DFT results

crystal  space group  theory  result
Hg4CdTeSe4  I-4m2  r²SCAN+rVV10  formation enthalpy -0.3 eV/atom
TlSbH2Cl8  P-1  r²SCAN+rVV10  F_vib(50 K) 55 meV atom⁻¹; F_vib(100 K) 49 meV atom⁻¹; F_vib(200 K) 24 meV atom⁻¹; F_vib(298 K) -10 meV atom⁻¹; F_vib(600 K) -155 meV atom⁻¹; F_vib(1000 K) -403 meV atom⁻¹
mercury neptunium oxide (Hg2NpO4)  P-1  r²SCAN+rVV10  isochoric specific heat capacity (298 K) 0.212 J/g·K
silver tin arsenide (AgSn2As3)  Cc  HSE06 + spin-orbit coupling  intrinsic S at 300 K -4 uV/K; intrinsic S at 600 K -33 uV/K; intrinsic S at 900 K -56 uV/K